Calculated properties

Q: What does HSE06 give for AlMn4Tl in Cmmm?
A: The volume is 12.7 Å³ per atom.

Q: What does r2SCAN-L give for ordered MgHf0.5Ti0.5O3 in R3 (-0.75% [0001] uniaxial strain)?
A: The energy relative to the unstrained cell is 0.544 meV/atom and the uniaxial stress, positive in tension is -1.817 GPa.

Experimentally, unstrained S2W (P63/mmc) has a band gap of 1.4 eV (indirect, bulk).
Q: What does HSE06 give for S2W in P63/mmc (at the lattice parameters of WSe2)?
A: The theoretical band gap is 0.98 eV.

Q: What does LDA give for Ni6TaZn in P-6m2?
A: The density of states within about 0.2 eV of the Fermi level is 0.607 states/eV per atom.

Q: What does PBEsol+SOC give for FeZn in Pm-3m?
A: The net moment is 1.12 μB per atom.

Task: estimate the PBEsol+D3 result for Al6P3As2Sb in P-4m2 (remark: doubtful: it includes the strain energy of another functional's geometry).
Answer: energy of formation -0.41 eV per atom

Task: estimate the r²SCAN result for BaBr5ClPb2 in Cm (remark: without LO-TO splitting).
Answer: top optical phonon 163 cm⁻¹

Q: What does HSE06 give for ordered Sn0.75Ge0.25O2 in P-4m2?
A: The theoretical smallest direct gap is 3.487 eV.

Task: estimate the r2SCAN+SOC result for Lu3S2Se in P-3m1.
Answer: energy of formation -1.99 eV per atom

Task: estimate the HSE06 result for CaNRh in P42/mmc.
Answer: bulk modulus 110 GPa

Q: What does HSE06 give for BrHNa2O in P21/m?
A: The theoretical band gap is 4.90 eV.

Q: What does PBEsol give for Ge in R-3m?
A: The theoretical band gap is 0.00 eV.

Task: estimate the rVV10 result for ZrTi2S3H3Br3 in Cm.
Answer: hole mass (harmonic mean over directions) 1.431 m_e, shear modulus (Hill average) 24.63 GPa, Young's modulus (Hill average) 63.01 GPa, highest zone-centre vibration of the computed cell 1253 cm⁻¹, energy of mixing from ZrSHBr and TiSHBr in the R3m structure 11.48 meV/atom and Poisson's ratio (Hill average) 0.279

Q: What does r²SCAN give for AlB7N8 in P3m1 (-0.5% biaxial strain in the (0001) plane)?
A: The strain normal to the (0001) plane is 0.078 %.

Q: What does LDA give for AsBeNa in P-6m2?
A: The energy of formation is -0.37 eV per atom.

Q: What does PBEsol give for CaAlSi in Cmcm?
A: The volume is 20.3 Å³ per atom.

Task: estimate the LDA result for ZrPdIn5 in P4/mmm.
Answer: energy of formation -0.33 eV per atom

Q: What does r²SCAN give for Zr2N2Te in P63/mmc (-2% biaxial strain in the (0001) plane)?
A: The lowest optical phonon at the zone centre (negative if imaginary) is 68.13 cm⁻¹.

Q: What does mBEEF give for CdPb2S2Se in Cm (biaxially strained by +3% in the (001) plane)?
A: The theoretical band gap is 1.64 eV.

Q: What does HSE06 give for Pt5Ru in Cmmm?
A: The volume is 14.8 Å³ per atom.

Q: What does HSE06 give for Br6CdLi2Sn in R3 (biaxially strained by +1.5% in the (10-10) plane)?
A: The lattice constant c is 19.64 Å, the density is 4.241 g/cm³, the mean distance to the nearest neighbour is 2.739 Å, the shortest distance from Cd to its first shell of neighbours is 2.764 Å, the longest distance from Cd to its first shell of neighbours is 2.869 Å and the strain normal to the (10-10) plane is -1.364 %.

Q: What does GFN1-xTB (tight binding) give for Ag2I4Pb in C2/m (remark: doubtful: it relaxed to a cell whose proportions differ from the given one's by over 8%)?
A: The transverse speed of sound in a polycrystal is 1.131 km/s and the elastic Debye temperature is 114.2 K.

Q: What does HSE06 give for Ge2Ni2PdPt in P4mm?
A: The density of states within about 0.2 eV of the Fermi level is 0.133 states/eV per atom.

Task: estimate the MACE-MPA-0 (machine-learned potential) result for AgLaMg4 in P4/mmm.
Answer: elastic constant C44 33.12 GPa, Poisson's ratio (Hill average) 0.299, longitudinal speed of sound in a polycrystal 4.048 km/s, transverse speed of sound in a polycrystal 2.168 km/s and elastic Debye temperature 249.2 K